Computed values

compound  symmetry  method  density of states within about 0.2 eV of the Fermi level [states/eV per atom]
Sc2AuAl3  R-3m  BEEF-vdW  0.803